First-principles data

PBEsol run on Ti6ReMoNi4 (space group I4/mmm, no. 139) (remark: doubtful: the cell and its end members may not have kept one structure) finished: mixing enthalpy with respect to P4/mmm Ti3MoNi2 and P4/mmm Ti3ReNi2 = -3.661 meV per atom